Simulation summary

Formula  System  Method  Remark  Result
reaction Ti(N(CH3)2)3(Cp)* → Ti(N(CH3)2)3* + (Cp)* on Si-terminated C54-TiSi2(111) precovered with 17.6 Ti per nm²  1.82 nm² cell  rev-vdW-DF2  this method missed its lab check on clean surfaces' barriers; the program warned about an electronic state; an adsorbed state may be short-lived  activation barrier from the adsorbed reactant 0.06 eV
(101) surface of α-cristobalite SiO2 with a single-silanol density of 4.9 nm⁻²  C atom (bonded to 3 H and In; one of 2 alike) of intact adsorbed InMe2(OiPr), coverage 0.61 per nm²  r²SCAN ΔSCF on r²SCAN+rVV10 geometries  its lab check passed, but had no case like this; at best metastable, as a reacted form is lower  core-level C 1s binding energy (from the vacuum level of the adsorbate-free surface, calibrated to one measured line) 289.33 eV